Calculated properties

TiMoZnAl (Pmmm, no. 47) was studied in LDA, where its density of states within about 0.2 eV of the Fermi energy equals 0.525 states/eV per atom and its mean Fermi velocity ⟨vF⟩ equals 4.121 10⁵ m/s. Within optB88-vdW, AuAs (I4/mmm, no. 139) (lattice parameters set to AuSb values) is found to have a density of states within about 0.2 eV of the Fermi energy of 0.506 states/eV per atom and a mean Fermi velocity ⟨vF⟩ of 7.895 10⁵ m/s. Within LDA, rock-salt indium monoarsenide is found to have a density of states within about 0.2 eV of the Fermi energy of 0.545 states/eV per atom and a mean Fermi velocity ⟨vF⟩ of 8.801 10⁵ m/s. Within HSE06, Nb3N2 (R-3c, no. 167) is found to have a density of states within about 0.2 eV of the Fermi energy of 0.391 states/eV per atom. Within LDA, YNiB2 (Amm2) (on the lattice of YNiC2) is found to have a density of states within about 0.2 eV of the Fermi energy of 0.684 states/eV per atom and a mean Fermi velocity ⟨vF⟩ of 2.545 10⁵ m/s. Within r²SCAN+rVV10, CaZn2Al2 (I4/mmm, no. 139) is found to have a density of states within about 0.2 eV of the Fermi energy of 0.329 states/eV per atom. Within r2SCAN, ordered TaW0.5Mo0.5 (F-43m, no. 216) is found to have a density of states within about 0.2 eV of the Fermi energy of 0.709 states/eV per atom, a mean Fermi velocity ⟨vF⟩ of 6.716 10⁵ m/s, a G_Hill of 71.21 GPa, a VRH Young's modulus of 195.1 GPa, a C11 of 377.0 GPa and a C12 of 184.9 GPa. Within PBEsol, BaPtSi3 (I4mm, no. 107) is found to have a density of states within about 0.2 eV of the Fermi energy of 0.332 states/eV per atom, an orientationally averaged unscreened plasma frequency of 4.565 eV, an intraband plasma energy for polarisation parallel to the basal plane of 4.911 eV, a free-carrier plasma energy in the c direction of 3.779 eV, a bulk resistivity × MFP, directional mean of 16.48 10⁻¹⁶ Ω m² and a ρλ perpendicular to the c-axis of 14.67 10⁻¹⁶ Ω m². Within PBEsol, TiSn2 (I4/mmm, no. 139) is found to have a density of states within about 0.2 eV of the Fermi energy of 1.054 states/eV per atom, a mean Fermi velocity ⟨vF⟩ of 4.034 10⁵ m/s, an orientationally averaged unscreened plasma frequency of 5.239 eV, an intraband plasma energy for polarisation parallel to the basal plane of 5.413 eV, a free-carrier plasma energy in the c direction of 4.872 eV and a bulk resistivity × MFP, directional mean of 9.386 10⁻¹⁶ Ω m². Within LDA, zinc-blende cobalt mononitride (under uniaxial strain of -1.5% in the [110] direction) is found to have a density of states within about 0.2 eV of the Fermi energy of 0.687 states/eV per atom, a mean Fermi velocity ⟨vF⟩ of 5.115 10⁵ m/s, a strain energy of 1.154 meV atom⁻¹ and a stress along the uniaxial loading direction (positive for tension) of -2.687 GPa. Zr2GaBi3 (P-4m2, no. 115) was studied in PBEsol, where its density of states within about 0.2 eV of the Fermi energy equals 0.438 states/eV per atom, its G_Hill equals 57.05 GPa, its VRH Young's modulus equals 140.4 GPa, its C11 equals 145.7 GPa, its C12 equals 64.33 GPa and its C13 equals 49.22 GPa. PbSi8C (R3m, no. 160) was studied in PBEsol, where its density of states within about 0.2 eV of the Fermi energy equals 0.208 states/eV per atom. Ni2AgZn (P4/mmm, no. 123) (at 6 GPa) was studied in HISS, where its density of states within about 0.2 eV of the Fermi energy equals 0.174 states/eV per atom and its mean Fermi velocity ⟨vF⟩ equals 9.089 10⁵ m/s. Within LDA, C54 TiGe2 (Fddd) (-1% uniaxial strain along [001]) is found to have a density of states within about 0.2 eV of the Fermi energy of 0.361 states/eV per atom, a strain energy of 1.266 meV atom⁻¹ and a stress along the uniaxial loading direction (positive for tension) of -3.157 GPa. Al3Si (Pm-3m) was studied in HSE06 (remark: doubtful), where its density of states within about 0.2 eV of the Fermi energy equals 0.317 states/eV per atom and its mean Fermi velocity ⟨vF⟩ equals 13.11 10⁵ m/s. Within HSE06, Zr5Ir (Cmmm, no. 65) is found to have a density of states within about 0.2 eV of the Fermi energy of 0.965 states/eV per atom. Within PBEsol, TiReSSe3 (P3m1, no. 156) is found to have a density of states within about 0.2 eV of the Fermi energy of 0.682 states/eV per atom, a spin polarisation in the vicinity of the Fermi level of 49.99 % and a maximum local spin moment of 0.658 Bohr magnetons. MoV2N (P4/nmm, no. 129) was studied in HSE06, where its density of states within about 0.2 eV of the Fermi energy equals 0.381 states/eV per atom. Pd2B (Pnnm, no. 58) (under biaxial strain of -2.4% in the (100) plane) was studied in PBEsol, where its density of states within about 0.2 eV of the Fermi energy equals 0.261 states/eV per atom, its strain energy equals 7.669 meV atom⁻¹ and its mean biaxial stress (tension positive) equals -4.163 GPa. Within WC, Pt3Ag2Cu (P-3m1, no. 164) is found to have a density of states within about 0.2 eV of the Fermi energy of 0.410 states/eV per atom. Within BLYP, LaIrCu (Imma) is found to have a density of states within about 0.2 eV of the Fermi energy of 0.481 states/eV per atom. W2V3C5 (P-6m2) was studied in WC, where its density of states within about 0.2 eV of the Fermi energy equals 0.717 states/eV per atom. ordered Ir2Ge0.5Si0.5 (P4/mmm, no. 123) (lattice parameters set to Ni4GeSi values) was studied in r2SCAN, where its density of states within about 0.2 eV of the Fermi energy equals 0.569 states/eV per atom. ZrCoNiSi2 (I-4m2, no. 119) was studied in WC, where its density of states within about 0.2 eV of the Fermi energy equals 0.738 states/eV per atom, its spin polarisation in the vicinity of the Fermi level equals 3.14 % and its maximum local spin moment equals 0.339 Bohr magnetons. MgYSn2 (P4/mmm, no. 123) (under +2.25% shear between [001] and [110]) was studied in HISS, where its density of states within about 0.2 eV of the Fermi energy equals 0.440 states/eV per atom, its mean Fermi velocity ⟨vF⟩ equals 7.260 10⁵ m/s, its strain energy equals 0.961 meV atom⁻¹ and its shear stress equals 0.435 GPa. Mo2CuRh (I4/mmm, no. 139) was studied in PBEsol, where its density of states within about 0.2 eV of the Fermi energy equals 1.125 states/eV per atom, its mean Fermi velocity ⟨vF⟩ equals 3.321 10⁵ m/s, its G_Hill equals 68.33 GPa, its VRH Young's modulus equals 188.3 GPa, its C11 equals 298.8 GPa and its C12 equals 285.4 GPa. Si2Ge3C (Imm2) (+2.25% shear strain between [010] and [100]) was studied in TPSS, where its density of states within about 0.2 eV of the Fermi energy equals 0.039 states/eV per atom. Within LDA, AlBNP (Pmm2) (-2.4% uniaxial strain along [001]) is found to have a density of states within about 0.2 eV of the Fermi energy of 0.151 states/eV per atom, a mean Fermi velocity ⟨vF⟩ of 9.187 10⁵ m/s, a strain energy of 4.053 meV atom⁻¹ and a stress along the uniaxial loading direction (positive for tension) of -4.580 GPa. Within LDA, MnCo2Sn3 (Cmmm, no. 65) (under biaxial strain of +2% in the (100) plane) is found to have a density of states within about 0.2 eV of the Fermi energy of 0.751 states/eV per atom, a spin polarisation in the vicinity of the Fermi level of -19.48 % and a maximum local spin moment of 2.585 Bohr magnetons. Within PBEsol, HfCu (Pmma, no. 51) is found to have a density of states within about 0.2 eV of the Fermi energy of 1.243 states/eV per atom, a mean Fermi velocity ⟨vF⟩ of 2.404 10⁵ m/s, a G_Hill of 27.73 GPa, a VRH Young's modulus of 77.97 GPa, an orientationally averaged unscreened plasma frequency of 4.202 eV and a bulk resistivity × MFP, directional mean of 9.577 10⁻¹⁶ Ω m². Within r²SCAN+SOC, Cd4Cu (I4/mmm) is found to have a density of states within about 0.2 eV of the Fermi energy of 0.330 states/eV per atom. Within SCAN+rVV10, ZrTiNi2Ge4 (P4mm, no. 99) is found to have a density of states within about 0.2 eV of the Fermi energy of 0.667 states/eV per atom.